Crystal	Space group	Functional	Result
CuAgCl2	I-42d, #122	GGA-PBE	crystallographic density Dx 4.29 g/cm³; E_compound − E_competing phases 24 meV/atom; cohesion energy 2.67 eV per atom
Cr3PbTlSe6	C2, #5	r²SCAN	crystallographic density Dx 6.51 g/cm³; E_compound − E_competing phases 49 meV/atom; cohesion energy 3.51 eV per atom
Sn2BaAs2	R-3m, #166	r²SCAN+rVV10	crystallographic density Dx 5.96 g/cm³; E_compound − E_competing phases -22 meV/atom; cohesion energy 3.72 eV per atom; density of states at the Fermi level 0.009 per eV per atom
Cr2CdTe4	Fd-3m, #227	GGA-PBE	crystallographic density Dx 6.03 g/cm³; E_compound − E_competing phases 10 meV/atom; cohesion energy 2.93 eV per atom; density of states at the Fermi level 0.05 per eV per atom
MgSrN2	P6_3/mmc, #194	r²SCAN	crystallographic density Dx 4.25 g/cm³; cohesion energy 3.72 eV per atom
Pd2SrSi2	I4/mmm, #139	GGA-PBEsol	crystallographic density Dx 6.55 g/cm³; density of states at the Fermi level 0.57 per eV per atom
CrMn2BrCl5	Pmn2_1, #31	r²SCAN+U+rVV10	crystallographic density Dx 3.39 g/cm³; E_compound − E_competing phases 36 meV/atom
Hg2Ge2B4O11	P1, #1	GGA-PBE	crystallographic density Dx 2.76 g/cm³; cohesion energy 5.33 eV per atom
CrMnCl6	C2, #5	r²SCAN+U	crystallographic density Dx 2.74 g/cm³; E_compound − E_competing phases 12 meV/atom
Sr2AsF	Pmmn	r²SCAN	crystallographic density Dx 4.18 g/cm³; E_compound − E_competing phases 33 meV/atom; cohesion energy 4.23 eV per atom
CaSeO3	Pnma, #62	GGA-PBE	crystallographic density Dx 3.70 g/cm³; E_compound − E_competing phases 12 meV/atom; cohesion energy 4.65 eV per atom
NiMnAc2O6	R-3	r²SCAN+U	crystallographic density Dx 9.07 g/cm³; E_compound − E_competing phases -48 meV/atom